DFT results

formula; symmetry; method; remark; highest phonon wavenumber at q = 0 (without LO–TO splitting) [cm-1]
rubidium metavanadate (RbVO₃); Pbcm; DFT-r2SCAN; without LO-TO splitting; 994
CuBS₂; P2₁; DFT-r2SCAN; without LO-TO splitting; 894